Computed values

- cubic CNb, neutral vacancy on the C sublattice (V_C), 32-atom cell, Nb-rich: WC (remark: doubtful: it includes the strain energy of another functional's geometry) E_form -1.01 eV
- Pt2SSe2Te (space group P3m1), neutral Pt vacancy (next to 3 S and 3 Te), 24-atom cell, from the pure elements: PBE+D3(BJ) (remark: doubtful: it relaxed to a cell whose proportions differ from the given one's by over 8%) E_form 2.32 eV
- low cristobalite (O2Si), neutral vacancy on the O sublattice (V_O), 24-atom cell, Si-rich: LDA (remark: doubtful: the cell isn't fully relaxed) E_form 0.93 eV
- Be3ZnO4 (beryllium zinc oxide) (space group I-42m, No. 121), neutral antisite Zn on the Be sublattice (Zn_Be) (site 2 of 2), under +0.5% of biaxial strain in the (001) plane, 32-atom cell, from the pure elements: BLYP+D3(BJ) (remark: doubtful: the cell isn't fully relaxed) E_form 2.73 eV
- GaInSSe, neutral vacancy on the Ga sublattice (V_Ga) in a sheet, 36-atom cell, from the pure elements: SevenNet-l3i5+D3(BJ) (machine-learned potential) E_form 1.59 eV
- CdZnSe2 (cadmium zinc selenide) (space group P-4m2, No. 115), neutral antisite Zn on the Cd sublattice (Zn_Cd), 32-atom cell, from the pure elements: LDA (remark: doubtful: it includes the strain energy of another functional's geometry) E_form -0.19 eV
- AsIn4Sb3 (space group P-43m, No. 215), neutral native In interstitial (In_i), 32-atom cell, from the pure elements: PET-OMat-S (machine-learned potential) E_form 1.09 eV
- phenacite-type Ge3N4, neutral O interstitial defect (O_i), 28-atom cell, Ge-rich: GGA-PBE (remark: doubtful: it includes the strain energy of another functional's geometry) E_form 1.22 eV
- GeSi3Ti2 (space group C2, No. 5), neutral vacancy on the Ti sublattice (V_Ti) (next to 3 Ge and 7 Si), 36-atom cell, from the pure elements: r²SCAN (remark: doubtful: it includes the strain energy of another functional's geometry) E_form 3.88 eV
- MgZnO2 (space group P3m1), neutral Zn vacancy (site 1 of 2), 32-atom cell, from the pure elements: GGA-PBE E_form 5.35 eV
- intermetallic Rh2Ni3Al10 (space group P4/mmm, No. 123), neutral antisite Ni on the Al sublattice (Ni_Al) (next to 6 Al and 4 Ni), 30-atom cell, from the pure elements: PW91 (remark: doubtful: it includes the strain energy of another functional's geometry) E_form 0.24 eV
- Sr2MgB2S6 (space group C2/m), neutral Sr vacancy, 33-atom cell, from the pure elements: RPBE (remark: doubtful: it includes the strain energy of another functional's geometry) E_form 4.95 eV